Relaxed structures from a DFT study of In on Ga's site in GaAlSb2 (P-4m2)

They can include metastable forms and reference structures, such as a clean host or a free molecule. Learned potentials proposed many of the starting structures, and made any amorphous part.

A periodic cell (Al12Ga11InSb24), relaxed in r2SCAN+rVV10:
48
Lattice="-4.3383 -8.6766 -6.1288 4.3383 -8.6766 6.1288 -8.6766 4.3383 6.1288" pbc="T T T"
Al -6.527 -6.491 -3.042
Sb -2.168 -13.036 -1.519
Sb -6.5 -8.675 -1.53
Sb -2.162 -8.675 -1.54
Sb -6.49 -4.326 -1.511
Sb -2.152 -4.319 -1.508
Ga -0.009 -13 0.002
Ga -4.325 -8.671 -0.012
Ga -8.643 -4.331 0.015
Ga -4.323 -4.34 0.006
Sb -4.326 -10.838 1.497
Sb -0.019 -10.836 1.497
Sb -8.674 -6.513 1.516
Sb -4.34 -6.511 1.519
Sb -0.016 -6.519 1.505
Sb -8.679 -2.158 1.522
Sb -4.334 -2.172 1.521
Sb 0.005 -15.085 1.605
Sb 0.004 -2.268 1.602
Al 2.146 -10.87 3.032
Al -6.49 -10.823 3.035
Al -2.174 -10.845 3.063
Al -10.824 -6.528 3.088
Al -6.509 -6.506 3.064
Al -2.174 -6.51 3.064
Al -6.506 -2.161 3.062
Al -2.185 -2.185 3.092
Al -10.824 -2.146 3.093
Sb -6.388 -13.009 4.519
Sb 2.065 -8.687 4.511
Sb -6.523 -8.675 4.6
Sb -2.194 -8.678 4.597
Sb -2.186 -4.354 4.615
Sb -6.505 -4.334 4.593
Sb -6.504 0.006 4.602
Ga -4.356 -8.674 6.122
Ga -0.027 -8.693 6.115
Ga -8.675 -4.335 6.114
Ga -4.349 -4.35 6.138
Ga -0.007 -4.34 6.122
Ga -8.667 -0.018 6.134
Ga -4.332 -0.002 6.122
Sb 0.013 -6.522 7.625
Sb -4.338 -2.172 7.645
Sb -4.341 -6.517 7.654
Al -2.149 -6.521 9.168
Al -6.524 -2.157 9.163
In -4.335 -4.336 12.244

A periodic cell (Al24Ga23InSb48), relaxed in r2SCAN+rVV10:
96
Lattice="8.6766 0 -12.2576 4.3383 13.0149 -6.1288 8.6766 4.3383 12.2576" pbc="T T T"
Sb 10.843 8.661 -13.768
Sb 10.851 13.014 -13.784
Sb 15.177 13.012 -13.792
Ga 8.675 4.381 -12.253
Ga 8.679 8.679 -12.257
Ga 8.682 13.014 -12.262
Ga 13.017 13.011 -12.257
Ga 13.018 8.672 -12.25
Sb 17.337 15.17 -10.754
Sb 8.678 2.282 -10.657
Sb 8.676 6.532 -10.723
Sb 13.017 6.503 -10.73
Sb 8.69 10.844 -10.747
Sb 13.02 10.844 -10.732
Al 10.864 2.19 -9.168
Al 10.849 6.515 -9.189
Al 6.524 10.83 -9.215
Al 15.19 10.846 -9.194
Al 10.849 10.851 -9.195
Al 15.181 15.181 -9.195
Sb 10.841 8.686 -7.655
Sb 15.187 8.679 -7.654
Sb 6.624 13.017 -7.728
Sb 10.875 13.018 -7.654
Sb 15.197 13.014 -7.652
Sb 6.504 4.354 -7.643
Sb 10.859 4.356 -7.635
Sb 6.507 8.679 -7.647
Ga 4.341 4.335 -6.13
Ga 8.679 4.339 -6.126
Ga 13.024 4.346 -6.117
Ga 4.339 8.638 -6.125
Ga 8.678 8.677 -6.126
Ga 13.012 8.687 -6.143
Ga 8.719 13.016 -6.126
Ga 13.034 13.018 -6.128
Ga 17.361 13.011 -6.128
Sb 4.353 2.172 -4.619
Sb 8.678 2.166 -4.61
Sb 4.337 6.484 -4.597
Sb 8.674 6.508 -4.605
Sb 13.002 6.528 -4.617
Sb 8.681 10.846 -4.604
Sb 13.016 10.847 -4.61
Sb 17.351 10.843 -4.606
Sb 13.015 15.184 -4.603
Sb 17.349 15.18 -4.607
Sb 4.336 10.733 -4.528
Al 2.187 2.188 -3.088
Al 6.513 2.172 -3.065
Al 6.508 6.507 -3.059
Al 10.842 6.513 -3.063
Al 15.168 6.529 -3.087
Al 10.85 10.843 -3.064
Al 15.182 10.844 -3.065
Al 19.518 10.841 -3.063
Al 10.848 15.184 -3.059
Al 15.183 15.183 -3.062
Al 6.525 10.823 -3.042
Al 19.502 15.165 -3.042
Sb 15.066 4.337 -1.605
Sb 2.165 4.338 -1.519
Sb 6.497 4.337 -1.522
Sb 10.814 4.338 -1.53
Sb 6.52 8.662 -1.502
Sb 10.846 8.677 -1.518
Sb 15.185 8.679 -1.52
Sb 10.846 13.012 -1.525
Sb 15.185 13.012 -1.523
Ga 4.334 4.336 0.004
Ga 8.659 4.334 0.002
Ga 12.97 4.333 -0.004
In 17.35 4.341 -0.002
Ga 8.685 8.665 0.016
Ga 13.016 8.674 0.003
Ga 8.668 13.006 -0.016
Ga 13.016 13.012 -0.001
Sb 4.342 2.169 1.527
Sb 8.679 6.496 1.532
Sb 13.012 6.502 1.521
Sb 8.678 10.845 1.519
Sb 13.013 10.845 1.523
Sb 13.013 15.18 1.524
Al 10.825 15.161 3.038
Al 6.508 6.507 3.07
Al 10.848 6.504 3.068
Al 15.166 6.524 3.086
Al 10.844 10.845 3.064
Al 15.18 10.853 3.066
Sb 6.511 4.339 4.61
Sb 10.849 4.337 4.607
Sb 10.847 8.676 4.606
Sb 10.851 13.011 4.607
Ga 8.681 4.334 6.129
Ga 8.678 8.673 6.129
Sb 8.677 6.503 7.652

A periodic cell (Al12Ga11InSb24), relaxed in HSE06:
48
Lattice="-4.3383 -8.6766 -6.1288 4.3383 -8.6766 6.1288 -8.6766 4.3383 6.1288" pbc="T T T"
Al -6.524 -6.49 -3.041
Sb -2.171 -13.038 -1.526
Sb -6.503 -8.677 -1.537
Sb -2.161 -8.673 -1.546
Sb -6.489 -4.324 -1.516
Sb -2.156 -4.321 -1.515
Ga -0.011 -12.997 0
Ga -4.327 -8.668 -0.014
Ga -8.645 -4.329 0.013
Ga -4.324 -4.341 0.01
Sb -4.327 -10.836 1.501
Sb -0.016 -10.838 1.506
Sb -8.675 -6.51 1.52
Sb -4.337 -6.513 1.527
Sb -0.016 -6.516 1.508
Sb -8.677 -2.161 1.53
Sb -4.334 -2.169 1.525
Sb 0.004 -15.082 1.608
Sb 0.007 -2.27 1.61
Al -6.488 -10.823 3.036
Al -2.174 -10.846 3.061
Al -10.822 -6.528 3.089
Al -6.509 -6.507 3.061
Al -2.172 -6.51 3.066
Al -6.504 -2.16 3.063
Al -2.185 -2.185 3.089
Al -10.824 -2.147 3.09
Sb -6.391 -13.011 4.513
Sb 2.066 -8.686 4.505
Sb -6.522 -8.674 4.594
Sb -2.197 -8.68 4.59
Sb -2.185 -4.353 4.609
Sb -6.508 -4.336 4.586
Sb -6.502 0.007 4.596
Ga -4.356 -8.676 6.126
Ga -0.028 -8.69 6.113
Ga -8.676 -4.336 6.118
Ga -4.351 -4.347 6.136
Ga -0.007 -4.342 6.127
Ga -8.669 -0.015 6.132
Ga -4.333 -0.004 6.126
Sb 0.016 -6.524 7.633
Sb -4.341 -6.514 7.658
Sb -4.335 -2.174 7.653
Al -6.528 -6.531 9.161
Al -2.149 -6.521 9.165
Al -6.524 -2.158 9.16
In -4.336 -4.338 12.249

A periodic cell (Al12Ga11InSb24), relaxed in DD-RSH-CAM:
48
Lattice="-4.3383 -8.6766 -6.1288 4.3383 -8.6766 6.1288 -8.6766 4.3383 6.1288" pbc="T T T"
Al -6.521 -6.492 -3.044
Sb -2.171 -13.033 -1.533
Sb -6.502 -8.675 -1.54
Sb -2.162 -8.674 -1.549
Sb -6.493 -4.325 -1.524
Sb -2.155 -4.32 -1.523
Ga -0.012 -13.004 0
Ga -8.671 -8.679 -0.002
Ga -4.326 -8.669 -0.012
Ga -8.648 -4.33 0.014
Ga -4.324 -4.339 0.006
Sb -4.326 -10.838 1.508
Sb -0.014 -10.842 1.508
Sb -8.674 -6.511 1.528
Sb -4.339 -6.51 1.529
Sb -0.012 -6.514 1.512
Sb -8.677 -2.16 1.533
Sb -4.334 -2.17 1.53
Sb 0.008 -15.094 1.608
Sb 0.005 -2.261 1.609
Al 2.149 -10.866 3.034
Al -6.49 -10.826 3.036
Al -2.17 -10.845 3.06
Al -10.824 -6.524 3.087
Al -6.508 -6.507 3.064
Al -2.172 -6.511 3.062
Al -6.504 -2.162 3.062
Al -2.183 -2.184 3.089
Al -10.824 -2.147 3.091
Sb -6.399 -13.01 4.515
Sb 2.073 -8.685 4.508
Sb -6.522 -8.678 4.589
Sb -2.196 -8.679 4.587
Sb -2.187 -4.354 4.603
Sb -6.508 -4.335 4.585
Sb -6.502 0.003 4.591
Ga -4.357 -8.675 6.126
Ga -0.027 -8.689 6.114
Ga -8.677 -4.337 6.119
Ga -4.351 -4.348 6.137
Ga -0.008 -4.341 6.125
Ga -8.669 -0.013 6.131
Sb 0.014 -6.522 7.638
Sb -4.34 -6.515 7.663
Sb -4.339 -2.172 7.656
Al -2.149 -6.522 9.169
Al -6.525 -2.159 9.165
In -4.336 -4.339 12.25
